DFT results

OH adsorbed on Mo(321) precovered with 3.0 (CH3)3CN per nm² (1.67 nm² cell) was studied in rev-vdW-DF2 (remark: this method missed its lab check on clean surfaces; the layer has a lower arrangement that the search missed; the search may have missed a lower arrangement of the layer), where its formation energy (against H2O(g) and H2(g)) equals -1.64 eV.

Within PBEsol on HSE06 geometries, C on O's site next to Fe on Ga's site in β-Ga2O3 [C2/m] (charge +3, spin 2, on the Ga site with 6 O at a mean 2.00 Å and the O site with 3 Ga at a mean 1.87 Å, about Cs symmetry, nucleus: Fe with 3 O at 1.97 to 2.15 Å and 1 C at 2.49 Å, part of the defect and with the most spin) (remark: transition-metal guests' couplings missed their lab check; the orbital term is left out, and may be large) is found to have an isotropic ⁵⁷Fe hyperfine coupling a of -5.48 MHz and an axial ⁵⁷Fe hyperfine coupling b (A∥ = a + 2b) of 5.65 MHz.

Within r2SCAN, interstitial hydrogen close to the interface of o-Hf0.5Zr0.5O2(100) with amorphous Al2O3 (6.5 Å into the orthorhombic Hf0.5Zr0.5O2 from interface 1, bonded to 1 O at charge +1, bonded to 1 Hf + 1 Zr at charge -1) (remark: one site in one model; shallow levels aren't counted; its depth differs with its charge) is found to have a stable charge with the Fermi level at the VBM of orthorhombic Hf0.5Zr0.5O2 of 1 e and a stable charge with the Fermi level at the CBM of orthorhombic Hf0.5Zr0.5O2 of -1 e.

The reaction As-Se + NH3 → As-NH2 + H-Se of one molecule with one As-Se bond in a-As2Se3 (mean over 3 typical bonds) was studied in r²SCAN+rVV10 (remark: barely checked against measurements; a learned potential made the glass; probably about 0.2 eV too low, to judge by coupled cluster on molecules; at some sites the attacked bond doesn't fully break; a higher saddle may lie on the way; at some sites a higher saddle may lie on the way; at some sites it includes the molecule's move from another atom, where it may react more easily), where its activation barrier (from the molecule's lowest state beside the bond) equals 1.42 eV.

the reaction Al(N(CH3)2)3* → Al(N(CH3)2)2* + N(CH3)2* on Al/Ni-terminated NiAl(110) precovered with 3.0 (EtCp) per nm² (1.64 nm² cell) was studied in harmonic transition-state theory on RPBE//rev-vdW-DF2 (remark: the layer rearranges into a higher form than its reference, and a lower one may exist; may be too fast, as any rise to the separated fragments isn't counted), where its log10 of the reaction probability per collision from the gas (300 °C, if the layer doesn't block it) equals -43.9.

Within harmonic transition-state theory on rev-vdW-DF2, the reaction SiH2C(CH3)(NCH3)2* → Me-amd* + SiH2* on Ni/Si-terminated NiSi(010) (axes b < a < c) (Me-amd: N,N'-dimethylacetamidinate) (remark: this method missed its lab check on barriers) is found to have a log10 of the forward rate constant in s⁻¹ (200 °C) of 9.7, a log10 of the forward rate constant in s⁻¹ (300 °C) of 10.3, a log10 of the forward rate constant in s⁻¹ (400 °C) of 10.7 and a log10 of the backward rate constant in s⁻¹ (300 °C, per site at unit coverages) of 1.9.

Within rev-vdW-DF2, (CH3)2NNH2 adsorbate on Ir(111) with a preadsorbed Me-amd density of 2.5 nm⁻² (1.61 nm² cell, Me-amd: N,N'-dimethylacetamidinate) is found to have a net Bader charge on the adsorbate of 0.22 e, a work function change on adsorption of -0.36 eV and a highest harmonic wavenumber of the adsorbate of 3314 cm-1.

Within PBEsol, the band of the O-H stretch of OH bonded to Si (one mode per cell) at the reacting site after the step O-H* + HfCl4 → O-HfCl3* + HCl on α-quartz SiO2(10-10) with a vicinal silanol density of 7.6 nm⁻² (1.3 nm² cell) (remark: not checked against measurements; the product may have lower forms; rough, from few k-points) is found to have an infrared intensity (per cell, summed over both in-plane directions) of 23 km/mol.

The v_O-Ti_Hf complex in monoclinic HfO2 [P21/c] (on the O site with 3 Hf neighbours at a mean 2.08 Å, net spin 1 μB at charge +1 and 2 μB at charge 0) was studied in HISS, where its mass-weighted displacement ΔQ between the charge states (+1/0) equals 2.98 amu^½ Å and its largest displacement of an atom between the charge states (+1/0) equals 0.21 Å.

Within rev-vdW-DF2//r²SCAN+rVV10, Si2Cl6 on unpassivated hexagonal La2O3(0001) (coverage 0.83 per nm², intact) (remark: not checked against measurements; at best metastable, as a reacted form is lower in r2SCAN+rVV10) is found to have an adsorption energy (negative if bound) of -1.81 eV.

Within RPA@PBEsol//r²SCAN+rVV10, the reaction HF(g) → HF(surface, split or whole) on initially adsorbate-free monoclinic ZrO2(001) (restructured, HF uptake of 8.4 molecules nm⁻²) (1.07 nm² cell) (remark: not checked against measurements; a rebuilt layer, which a real surface needn't reach) is found to have a mean reaction energy (from zero up to this coverage) of -1.68 eV.

Within PBEsol on HSE06 geometries, S on N's site next to Zr on Al's site in wurtzite AlN [P63mc] (charge +1, spin 1/2, about Cs symmetry, nucleus: Al with 4 N at 1.86 to 1.90 Å, 3.23 Å from the atom with the most spin, mean of 2 alike) is found to have a net spin on the atom (in its Voronoi cell) of 0.007 electrons.

Within ωB97X-D3(BJ), the pre-reactive complex for gas-phase ligand exchange between TiH3Cl and SiH4 to form TiH4 and SiH3Cl (singlet) is found to have an entropy at 298 K and 1 bar relative to the separated reactants of -128.8 J/(mol K), a Ti-Si distance (additional bond between the two reactants) of 2.51 Å, a Ti-Si Mayer bond order (additional bond between the two reactants) of 0.55, a Ti-H distance (additional bond between the two reactants) of 2.00 Å, a Ti-H Mayer bond order (additional bond between the two reactants) of 0.24 and a H-Si distance (additional bond between the two reactants) of 1.90 Å.

Within LAK on r²SCAN geometries, a Ga atom (bonded to 5 O; 3.82 Å from the defect) at an O vacancy holding two H (charge +2; as one H on metal and a hydroxyl; the missing O was bonded to 3 Ga; nearest metals Ga at 1.8 Å, Ga at 2.1 Å, Ga at 2.1 Å, Ga at 3.1 Å and Ga at 3.6 Å) in In-Ga-O in the amorphous phase (In:Ga at. ratio 1:5) (remark: such values missed their lab check; a learned potential made the glass; the sign means little, as η is near 1) is found to have a quadrupole coupling C_Q of ⁷¹Ga of 12.6 MHz.

The reaction ZrCl2* + F* + SiCl4(g) → ZrCl3* + SiFCl3(g) at a top Zr atom (originally bonded to 6 F; already out on the surface, 6.4 Å from its lattice site) on F-covered monoclinic ZrO2(-111), 18.0 F atoms/nm² (in a rebuilt form of the surface, 1.33 nm² cell) was studied in HSE06-D3(BJ)//r²SCAN+rVV10 (remark: not checked against measurements; the surface has many rebuilt forms, and lower ones may exist; the surface is metastable, as it has a lower form), where its reaction energy of the ligand's uptake equals -0.29 eV.

Within r²SCAN + one-dimensional multiphonon theory with HSE06 coupling, Fe_Si in 4H-SiC (on the hexagonal site of Si, net spin 4 μB at charge 0 and 5 μB at charge -1) (remark: from an extrapolated curve; other routes probably dominate; such values missed their lab check badly, and real capture can be far faster) is found to have a direct multiphonon capture cross-section at 300 K (hole capture at charge -1) of 1.3e-15 cm².

Within optB88-vdW on rev-vdW-DF2 geometries, an ordered monolayer of the alcohol C4H10O (R-OH → RO* + ½ H2, R = butyl) on clean Ag(111) (4.63 molecules per nm², 1 per cell) (remark: not checked against measurements) is found to have a reaction energy per molecule (from the uncoated surface and the gas, negative if favourable) of -0.23 eV.

Within r²SCAN+rVV10, the reaction O-H* + Ti(NMe2)4 → O-Ti(NMe2)3* + HNMe2 (first ligand exchange) on Si(100)-(2×1):OH,H (1 OH + 1 H per dimer, all OH on one side of the row) (1.18 nm² cell) (remark: not checked against measurements) is found to have an adsorption energy before reaction (negative if bound) of -1.01 eV, a reaction energy (from the separated reactants to the separated products) of -1.43 eV, a reaction energy (from the separated reactants to the separated products, at the best site found) of -1.54 eV, a reaction energy (from the separated reactants to the adsorbed products, before desorption) of -2.09 eV and a desorption energy of the gaseous product of 0.66 eV.

Within ωB97M-V//ωB97X-D3(BJ), the gas-phase dissociative ionization e⁻ + Co(CO)(NO)(NMe3) → Co(CO)(NMe3)⁺ + NO + 2 e⁻ (remark: not checked against measurements; the double hybrid and the other functionals disagree; spin-contaminated) is found to have a thermochemical threshold energy at 0 K of 7.10 eV.

A Zn atom (bonded to 4 O; 2.52 Å from the defect) at interstitial H (charge -1; as a hydroxyl; nearest metals Ga at 2.4 Å, Zn at 2.4 Å, Zn at 2.5 Å, Zn at 2.6 Å and Zn at 2.7 Å) in Ga-Zn-O in the amorphous phase (Ga:Zn at. ratio 1:2) was studied in LAK on r²SCAN geometries (remark: such values missed their lab check; a learned potential made the glass; metals trap two of the electrons, and in HSE06 such forms are almost never as stable as charge +1), where its quadrupole coupling C_Q of ⁶⁷Zn equals 18.9 MHz.

Within HSE06, the H_i-Al_Si complex in zircon-type HfSiO4 (in its lowest form at each charge) (remark: not checked against measurements) is found to have a lowest principal value of the elastic dipole (positive if it expands the crystal) (charge 0) of 4.0 eV, a middle principal value of the elastic dipole (positive if it expands the crystal) (charge 0) of 9.4 eV and a highest principal value of the elastic dipole (positive if it expands the crystal) (charge 0) of 13.0 eV.

Within rev-vdW-DF2, an ordered monolayer of the carboxylic acid C5H10O2 (R-COOH → RCOO* + H*, R = butyl, H* on a surface anion) on bare tetragonal SrTiO3(001), SrO-ended (4.95 molecules per nm², 3 per cell) (remark: this kind of calculation missed its lab check; such changes were mostly too negative) is found to have a change in work function on coating (the step in the vacuum level, with no band bending) of 1.75 eV.

Within HSE06-D3//r²SCAN+rVV10, Ta(NtBu)(NEt2)3 adsorbed on bare bixbyite In2O3(111) (coverage 0.56 per nm², intact) (remark: not checked against measurements) is found to have an adsorption energy (negative if bound) of -2.67 eV.

Ru on the Al site at the coincidence interface between NiAl(110) and Si-terminated 3C-SiC(111) (one solute atom per 1.16 nm², matched at 10:14 surface cells, rotated by 10.9°, SiC strained by 1.4% and -0.6%) was studied in r2SCAN (remark: this method missed its lab check; an idealized interface, with no sites tried inside the SiC; includes a transfer of charge that parted faces wouldn't have), where its Rice-Wang change in the work of separation per solute atom (negative if embrittling) (solute on the SiC fracture surface) equals 1.45 eV and its change in the work of separation per area (solute on the SiC fracture surface) equals 0.20 J/m².